compound	symmetry	system	theory	result
yttrium scandate (YScO3)	P63/mmc	ε_biax = +3% in the (0001) plane, all other strains zero	LAK	calculated smallest direct gap 3.625 eV
SiGe7	P-43m	-	GFN1-xTB (tight binding)	calculated E_gap 0.18 eV